Simulation summary

GeCu2O4 (space group Fddd), Pd substituting for Cu, 1 in 8 by r²SCAN -> total magnetization of the cell 1 μ_B, largest local spin magnetic moment μ_spin 0.690 μ_B
tetragonal CdHg2S3 (space group I-4m2), neutral vacant Cd site (Va(Cd)), cell size N_atoms = 30 by r²SCAN (remark: doubtful: the moment doesn't fit the electron count, so bands are partly filled on this k-mesh) -> total magnetization of the cell 0.820 μ_B, largest local spin magnetic moment μ_spin 0.065 μ_B
cubic AlSb (space group F-43m), Mo on the Al site (Mo(Al)), sublattice concentration 1/16 by SCAN0 -> total magnetization of the cell 1 μ_B, largest local spin magnetic moment μ_spin 1.086 μ_B
orthorhombic Ba2CaPd3O6 (space group Fmmm), Bi on the Pd site (Bi(Pd)) (site 2 of 2), sublattice concentration 1/6 by LDA (remark: doubtful: the moment doesn't fit the electron count, so bands are partly filled on this k-mesh) -> total magnetization of the cell 0.666 μ_B, largest local spin magnetic moment μ_spin 0.108 μ_B
delafossite YCuO2 (space group R-3m), Ge on the Cu site (Ge(Cu)), sublattice concentration 1/7 by PBEsol -> total magnetization of the cell 1 μ_B
orthorhombic VNbO4 (space group Pmma), W on the Nb site (W(Nb)), sublattice concentration 1/4 by OFR2 -> total magnetization of the cell 7 μ_B, largest local spin magnetic moment μ_spin 1.634 μ_B
rhombohedral Mn2Cr3GaS8 (space group R-3m), neutral vacant Cr site (Va(Cr)), cell size N_atoms = 28 by r²SCAN -> total magnetization of the cell 1.992 μ_B, largest local spin magnetic moment μ_spin 4.029 μ_B
ZnTe (space group F-43m), Pt substituting for Zn, 1 in 16 by r2SCAN+rVV10 (remark: doubtful: the moment doesn't fit the electron count, so bands are partly filled on this k-mesh) -> total magnetization of the cell 1.778 μ_B, largest local spin magnetic moment μ_spin 0.544 μ_B
orthorhombic InAl3P2As2 (space group Amm2), neutral vacant As site (Va(As)) (next to 2 Al and 2 In), cell size N_atoms = 32 by LDA (remark: doubtful) -> total magnetization of the cell 0.428 μ_B, largest local spin magnetic moment μ_spin 0.101 μ_B
tetragonal AgZn2GaO4 (space group I-42m), Co on the Ag site (Co(Ag)), sublattice concentration 1/4 by optB88-vdW (remark: doubtful: the moment doesn't fit the electron count, so bands are partly filled on this k-mesh) -> total magnetization of the cell 2.653 μ_B, largest local spin magnetic moment μ_spin 2.398 μ_B
rhombohedral WMoS4 (space group R3m), Al on the Mo site (Al(Mo)) (site 2 of 2), with 16.7% aluminum by HSE06+D3(BJ) (remark: doubtful) -> total magnetization of the cell 0.000 μ_B, largest local spin magnetic moment μ_spin 0.000 μ_B
orthorhombic Sc2In2GaN5 (space group Immm), Cd on the Sc site (Cd(Sc)), sublattice concentration 1/6 by PBEsol (remark: doubtful: the moment doesn't fit the electron count, so bands are partly filled on this k-mesh) -> total magnetization of the cell 0.771 μ_B, largest local spin magnetic moment μ_spin 0.090 μ_B
tetragonal SrCaMo2O8 (space group I-4m2), neutral Sr self-interstitial (Sr(i)), cell size N_atoms = 36 by optB88-vdW -> total magnetization of the cell 0.001 μ_B, largest local spin magnetic moment μ_spin 0.000 μ_B
orthorhombic Y3TaO7 (space group Cmcm), Mo on the Ta site (Mo(Ta)), sublattice concentration 1/4 by PBEsol -> total magnetization of the cell 1 μ_B, largest local spin magnetic moment μ_spin 0.561 μ_B
KOsOBr4, Ba on the K site (Ba(K)) in a sheet, sublattice concentration 1/4 by rMGGAC (remark: doubtful: the cells may be in different spin or electronic states, so their differences needn't come from the stated change) -> total magnetization of the cell 1.676 μ_B
triclinic Ag2VAsO6 (space group P-1), Hf on the vanadium site (Hf(V)), sublattice concentration 1/4 by r²SCAN -> total magnetization of the cell 1 μ_B, largest local spin magnetic moment μ_spin 0.259 μ_B
cubic LiCoC4O4 (space group P-43m), B on the C site (B(C)), with 25% boron by LDA (remark: doubtful) -> total magnetization of the cell 0.312 μ_B, largest local spin magnetic moment μ_spin 0.107 μ_B
monoclinic V2O5 (space group Cc), neutral vacant O site (Va(O)) (site 4 of 5), cell size N_atoms = 28 by SCAN+rVV10 -> total magnetization of the cell 2 μ_B, largest local spin magnetic moment μ_spin 0.773 μ_B
scheelite-type YVO4 (space group I41/a), Pt substituting for V, 1 in 4 by LDA+U -> total magnetization of the cell 1 μ_B, largest local spin magnetic moment μ_spin 0.349 μ_B
chalcopyrite AgGaS2 (space group I-42d), Zr on the Ga site (Zr(Ga)), with 10% zirconium by PBEsol -> total magnetization of the cell 0.926 μ_B, largest local spin magnetic moment μ_spin 0.382 μ_B
C40 CrSi2 (space group P6222), Y substituting for Cr, 1 in 9 by MS-B86bl -> total magnetization of the cell 0.984 μ_B, largest local spin magnetic moment μ_spin 0.228 μ_B
rhombohedral Ba2La2NiTe2O12 (space group R-3), neutral vacant La site (Va(La)), cell size N_atoms = 38 by r2SCAN+rVV10 -> total magnetization of the cell 7 μ_B, largest local spin magnetic moment μ_spin 1.901 μ_B
tetragonal Ba3CaF8 (space group I4/mmm), neutral vacant F site (Va(F)), cell size N_atoms = 24 by mTASK -> total magnetization of the cell 1 μ_B, largest local spin magnetic moment μ_spin 0.036 μ_B
monoclinic VB2F8 (space group C2/m), neutral vacant F site (Va(F)) (site 1 of 3), cell size N_atoms = 33 by rVV10 -> total magnetization of the cell 10 μ_B, largest local spin magnetic moment μ_spin 2.565 μ_B